DFT results

adsorbed CH3C(CH2)CH2 on Mo(321) by RPBE//rev-vdW-DF2 (remark: the same calculation in rev-vdW-DF2 missed its lab check) -> formation energy referenced to gas-phase CH4 and H2 2.81 eV
Sn-substituted rutile TiO2 (2 Sn_Ti per 8-f.u. cell), stress-free P1 structure, single quasirandom configuration, undistorted rutile axes chosen so that a ≤ b by PBEsol (remark: not checked against measurements; functionals disagree on how polar it is; the cell is polar, so this may be a frozen ferroelectric's response; undoped rutile TiO2 comes out much too soft; includes local shifts around the defects) -> polarization P from ionic displacements and formal charges 9.6 μC/cm2
amorphous 2:1:2 indium-gallium-zinc oxide, O atom (bonded to 2 In and 2 Zn; 2.27 Å from the defect) at an O vacancy holding two H (charge +2; as one H on metal and a hydroxyl; the missing O was bonded to 3 In and 1 Ga; nearest metals Ga at 1.8 Å, In at 2.3 Å, In at 2.5 Å, In at 2.5 Å and Ga at 3.6 Å) by LAK on r2SCAN geometries (remark: such values missed their lab check; a learned potential made the glass) -> C_Q(¹⁷O) -2.84 MHz
the reaction Ni(dmap)* → Ni(CH3N(CH2)CH2CH(CH3)O)* + H* on Ni-terminated δ-Ni2Si(100) (axes b < a < c), dmap: 1-dimethylamino-2-propoxide by harmonic transition-state theory on r2SCAN+rVV10//rev-vdW-DF2 (remark: the same calculation in rev-vdW-DF2 missed its lab check on barriers; the barrier may be too low, as DFT didn't follow the whole path) -> log10 of the forward rate constant in s⁻¹ at 200 °C 3.6, log10 of the forward rate constant in s⁻¹ at 300 °C 5.3, log10 of the forward rate constant in s⁻¹ at 400 °C 6.5, 300 °C reverse rate constant per site at unit coverages, log10(k/s⁻¹) 8.0
gaseous FeOBr2, name: dibromooxoiron by ωB97M-V without VV10//ωB97X-D3(BJ) -> dipole moment 0.90 D
gas-phase reaction SiCl(CH3)3 → SiCl(CH2)(CH3)2 + H by ωB97M(2)//PBE0-D3(BJ) (remark: not checked against measurements) -> ΔrH(298 K) 428.8 kJ mol⁻¹
Si(100)-(2×1):H with H–Si–Si–H dimers, surface Si atom (bonded to H and 2 Si, and to Ga of the adsorbate; 0.2 Å above the adsorbate-free surface's top heavy atom) beside reacted GaMe3 (split into C2H6Ga (on Si) and CH3 (on Si)), adsorbate coverage of 0.85 per nm² by r2SCAN ΔSCF on r2SCAN+rVV10 geometries (remark: its lab check passed, but had no case like this; other products may be lower) -> BE(Si 2p3/2) relative to E_vac of the surface prior to adsorption (single-line experimental calibration) 103.85 eV, Si 2p3/2 CLS relative to the substrate component 0.00 eV, Si 2p3/2 initial-state shift vs. the substrate line -0.27 eV, final-state component of the Si 2p3/2 CLS (referenced to the substrate line) 0.27 eV
reaction AlH3(N(CH3)3)* → AlH2(N(CH3)3)* + H* on Al-terminated θ-CuAl2(001) precovered with 8.2 Cl per nm², periodic surface cell of 1.46 square nanometres by rev-vdW-DF2 (remark: the saddle has no imaginary mode on a rigid slab; the surface itself rearranges; the layer rearranges into a higher form than its reference, and a lower one may exist) -> Al–H distance in the transition state, breaking bond 2.74 angstrom, net Bader charge of the adsorbate at the transition state 0.01 e, ΔZPE‡ (forward) -0.06 eV
amorphous In-Ga-Zn oxide (In:Ga:Zn = 1:2:1), O atom (bonded to 1 In, 1 Ga and 1 Zn at 1.85 to 2.13 Å), defect-free, quenched sample 2 by LAK on r2SCAN geometries (remark: such values missed their lab check; a learned potential made the glass) -> C_Q(¹⁷O) 4.09 MHz
bare Ir(111), C atom (in C14H17Ru; bonded to 3 H and C) of the adsorbed product of the step Ru(EtCp)2 → C14H17Ru* + H* (Ru(EtCp)2 dissociates at a C-H bond of an ethyl's CH3), coverage 0.98 per nm² by r2SCAN ΔSCF on r2SCAN+rVV10 geometries (remark: its lab check passed, but had no case like this; the product may have lower forms) -> C 1s BE (vs. EF, one-point calibration to experiment) 284.49 eV
hydrolytic B-O cleavage of B(OH)F-OSi(OH)3 (a cluster representing borosilicate glass) by aqueous acid (H3O⁺), explicit solvation by 3 further H2O, 1 mol dm⁻³ etchant, by an associative mechanism by ωB97M-V/C-PCM//B3LYP-D4 (remark: this method missed its lab check; the change with temperature is unreliable; probably too high, as the hydronium must stay beside the bond) -> log10 k (Eyring, per bond, k in s⁻¹, 80 °C, 1 M etchant) 1.4, log10 k (Eyring, per bond, k in s⁻¹, 160 °C, 1 M etchant) 1.4
shorted FeCAP made of (001)-oriented Pca21 Hf0.5Zr0.5O2 and (111)-oriented, titanium-terminated TiN electrodes, 8 cation planes thick, ordered alloy, rock-salt TiN strained to fit the film, abrupt single-domain model, polarization counted from cubic fluorite, with 1/2 O added for each outermost cation at its top interface by spin-polarized r2SCAN+rVV10 on geometries relaxed without spin (remark: not checked against measurements) -> net energy change on reversing the polarization from down to up 0.17 J m⁻²
a-Si3N4 with 4.3 NH2/nm² and 4.3 NH/nm², dimethylbis(methylcyclopentadienyl)hafnium adsorbed on a full inhibitor layer of acetic acid (bound by AcOH + NH2* → C2H3O2* + NH3; 4.3 per nm²), less one molecule per cell,, 1.16 nm² periodic slab model by rev-vdW-DF2//r2SCAN+rVV10 (remark: not checked against measurements; crowded by its periodic images; one patch of a glass that a learned potential made; the slab has a lower form) -> E_ads of the molecule (negative = bound) -0.84 eV
hydroxylated monoclinic HfO2(-111) with terminal and bridging OH densities of 2.3 and 2.3 nm⁻² respectively, band of the O-H stretch of OH bonded to two Hf (the lower in wavenumber of 2 such; one mode per cell) at the reacting site after the step O-HfCl3* + H2O → O-HfCl2(OH)* + HCl (earlier: HfCl4 binds at O-H and loses Cl as HCl), slab model with a cell area of 1.3 nm² by r2SCAN+rVV10 (remark: such values missed their lab check in r2SCAN+rVV10; the product may have lower forms) -> harmonic vibrational wavenumber ν̃ 3730 cm^-1, ν_anh (Morse estimate) 3542 cm^-1, ω_harm (D in place of H) 2713 cm^-1
shorted capacitor of monoclinic (P21/c) HfO2 (001) between Si-ended CoSi2(001) electrodes, 8 cation planes thick, clamped to the polar phase's lattice, twofold axis a along the polar phase's long axis, fluorite-type CoSi2 strained to fit the film, abrupt single-domain model, at the narrower of its two interfaces by r2SCAN+rVV10 (remark: not checked against measurements; the electrode is strained by up to 5.6%) -> O(film)–Si(electrode) contacts per unit interface area 7.6 per nm², shortest contact distance between film O and electrode Si atoms 1.71 angstrom, mean contact distance d(O_film–Si_electrode) 1.74 angstrom, Hf(film)–Si(electrode) contacts per unit interface area 26.7 per nm², shortest contact distance between film Hf and electrode Si atoms 2.90 angstrom, mean contact distance d(Hf_film–Si_electrode) 3.13 angstrom
amorphous indium-zinc oxide (1:1 In:Zn), Zn atom (with a share of the trapped electrons; neighbours O at 2.00, 2.03 and 2.24 Å; nearest metal Zn at 2.64 Å; 1.71 Å from the defect) at an O vacancy (charge 0; the missing O was bonded to 1 In and 3 Zn; nearest metals Zn at 1.5 Å, Zn at 1.7 Å, Zn at 1.7 Å, Zn at 2.7 Å and In at 3.0 Å) by LAK ΔSCF on r2SCAN geometries (remark: not checked against measurements; a learned potential made the glass; it may ionize in a larger cell; includes a lasting rearrangement of the glass) -> XPS chemical shift ΔEb of the Zn 2p level relative to its mean in the defect-free film -0.17 eV
monoclinic (P21/c) Hf0.5Zr0.5O2 with Y on 3.12% of the cation sites, Sc on 3.12% of the cation sites and compensating vacancies on 1.56% of the O sites, stress-free, one quasi-random Hf15Zr15YScO63 cell by PBEsol (remark: not checked against measurements) -> average ion-clamped dielectric constant ε∞ 5.06
Si nitride Si-N scission by HF (Si(NHSiH3)(OH)2-NHSiH3 cluster, aqueous phase), 3 extra explicit H2O, [etchant] = 1 M, associative alternative to the lowest pathway found by PBE0-D3(BJ)/SMD//B3LYP-D4 (remark: this method missed its lab check; ωB97M-V's Si-N barriers are far below those from measured etch rates) -> Gibbs free energy barrier at 25 °C (largest rise from the reactants or any preceding minimum) 55.5 kJ mol⁻¹
B in place of one Cu atom 2.5 Å below the Cu(110) surface by r2SCAN+rVV10 on rescaled rev-vdW-DF2 geometries (remark: the same calculation in rev-vdW-DF2 missed its lab check on pure metals) -> E_form(B_Cu) with respect to BH3(g) − 3/2 H2(g) and solid Cu 0.67 eV
amorphous 1:3:2 indium-gallium-zinc oxide, O vacancy (charge +1; the missing O was bonded to 2 Ga and 1 Zn; nearest metals Ga at 1.6 Å, Ga at 1.9 Å, Zn at 2.1 Å, Zn at 3.8 Å and Ga at 3.8 Å) by HSE06 on r2SCAN geometries (remark: not checked against measurements; a learned potential made the glass; this form is never the stable one in HSE06) -> root-mean-square width of the entire electron spin resonance spectrum arising from indium, gallium and hydrogen hyperfine interactions 51.4 mT, standard deviation of the full EPR spectrum due to In, Ga and H hyperfine splittings excluding the largest-contributing nucleus 24.7 mT, participation ratio (PR) of the spin density as a fraction of a roughly 170-atom cell 0.042
a-InGaZnO4 model prepared by cooling at 3 K/ps, O atom (bonded to 2 Ga and 1 Zn at 1.86 to 1.98 Å), melt-quench model no. 4, without defects by r2SCAN with semicore states (remark: such values missed their lab check; a learned potential made the glass) -> C_Q(¹⁷O) 5.09 MHz
one added water molecule (whole or as two hydroxyls) in amorphous Ga-Zn oxide (Ga:Zn = 1:2), at a site beside a void where it rests at charge 0 as two hydroxyls, with O bonded to Ga at 1.90 Å, Zn at 2.02 Å, Zn at 2.43 Å, and O bonded to Zn at 1.96 Å, Zn at 1.97 Å, Fermi level at the conduction band minimum, against water vapour by HISS (remark: a learned potential made the glass; not checked against measurements, and a related check on crystals missed; without dispersion; one site in one model) -> defect formation energy, q = 0 -0.73 eV
adsorbed COOH on Ru(0001) by RPBE//rev-vdW-DF2 (remark: the same calculation in rev-vdW-DF2 missed its lab check) -> formation energy relative to H2O(g), CH4(g) and H2(g) 1.88 eV
H elimination from cyclo[CCHCH2CHCHCHCHCH]* to give cyclo[CCCH2CHCHCHCHCH]* + H* on the Si-terminated (011) face of IrSi (b < a < c) by harmonic transition-state theory on r2SCAN+rVV10//rev-vdW-DF2 (remark: the same calculation in rev-vdW-DF2 missed its lab check on barriers) -> log10 of the forward rate constant in s⁻¹ at 200 °C 3.7, log10 of the forward rate constant in s⁻¹ at 300 °C 5.6, log10 of the forward rate constant in s⁻¹ at 400 °C 7.0, 300 °C reverse rate constant per site at unit coverages, log10(k/s⁻¹) 4.7